{"compound": "CH3OH* dissociation to CH2OH* and H* on the Mo(321) surface at a Cp precoverage of 2.4 nm⁻²", "system": "slab area 1.67 × 10⁻¹⁴ cm² per cell", "method": "RPBE//rev-vdW-DF2", "remark": "the layer has a lower arrangement that the search missed; any barrier to entering the layer is left out", "TS energy vs. gas-phase reactant [eV]": 1.31}
{"compound": "the reaction HCOOH* → CHOH* + O* on Ru(10-15) precovered with 1.2 dmpd per nm²", "system": "1.69 nm² cell, dmpd: 2,4-dimethylpentadienyl", "method": "r²SCAN+rVV10//rev-vdW-DF2", "remark": "the same calculation in rev-vdW-DF2 missed its lab check on clean surfaces' barriers; any barrier to entering the layer is left out", "TS energy vs. gas-phase reactant [eV]": -0.56}